Compound  Symmetry  Method  Rigidity modulus [GPa]  Tensile modulus [GPa]
Tl2Si4O9  P6_3/m  r2SCAN+rVV10  63  159
Ir2La5O12  C2/m  r2SCAN  54  145
IrRu3SrCsAs4  Pmm2  r2SCAN  30  78
Be4CuIr  F-43m  r2SCAN  86  224